Computed values

compound  system  method  remark  result
coherent GaP/Si(001) heterostructure with GaP strained to the substrate  mean line of the regular Ga atoms inside the GaP in a stack  PBEsol ΔSCF on HSE06 geometries  one small model of the interface  difference of the Ga 2p binding energy from that of gaseous GaCl3 (the solid's counted from the valence band maximum of Si, and the gas's from the vacuum level) -8.81 eV
amorphous InGaZnO4 capped with amorphous Al2O3  mean line of the regular Ga atoms inside the amorphous InGaZnO4 in a stack  PBEsol ΔSCF on HSE06 geometries  one small model of the interface  Ga 2p binding energy relative to gas-phase GaCl3 (solid referenced to the valence band maximum of amorphous InGaZnO4, gas to the vacuum level) -10.10 eV
SiO2 on the polar faces of GaN  mean line of the regular Ga atoms inside the GaN in a stack  HSE06 ΔSCF  one small model of the interface  Ga 2p binding energy measured from the GaN valence-band maximum minus that of gaseous GaCl3 measured from the vacuum level -11.11 eV
In0.5Al0.5As/In0.5Ga0.5As(001) with the In0.5Al0.5As coherently strained to the substrate  mean line of the regular Ga atoms inside the In0.5Ga0.5As in a stack  PBEsol ΔSCF on HSE06 geometries  one small model of the interface; the alloy is an ordered stand-in  Ga 2p binding energy measured from the In0.5Ga0.5As valence-band maximum minus that of gaseous GaCl3 measured from the vacuum level -9.05 eV
Al0.25Ga0.75N with SiO2 films on its polar faces  mean line of the regular Ga atoms inside the Al0.25Ga0.75N in a stack  PBEsol ΔSCF on HSE06 geometries  one small model of the interface  Ga 2p binding energy measured from the Al0.25Ga0.75N valence-band maximum minus that of gaseous GaCl3 measured from the vacuum level -10.31 eV
Al2O3 on In0.5Ga0.5As(110)  mean line of the regular Ga atoms inside the In0.5Ga0.5As in a stack  r2SCAN ΔSCF on HSE06 geometries  one small model of the interface; the alloy is an ordered stand-in  Ga 2p binding energy measured from the In0.5Ga0.5As valence-band maximum minus that of gaseous GaCl3 measured from the vacuum level -9.32 eV
pseudomorphic Al0.5Ga0.5N on GaN(0001)  mean line of the regular Ga atoms inside the Al0.5Ga0.5N in a stack  HSE06 ΔSCF  one small model of the interface; the alloy is an ordered stand-in; includes this model's interface dipole  Ga 2p binding energy measured from the GaN valence-band maximum minus that of gaseous GaCl3 measured from the vacuum level -10.94 eV